First-principles data

We ran rev-vdW-DF2 on the reaction Rh(CO)2* → Rh(CO)* + CO* on Rh(100) (remark: an earlier saddle may be higher) and found that its Rh-O bond length in the transition state (breaking bond) is 3.03 angstrom, its rigid-slab imaginary frequency at the first-order saddle point, given as a positive number is 49 cm⁻¹, its q_ads(TS), net Bader charge is -0.51 e and its ZPE correction to Ea,fwd is -0.03 eV.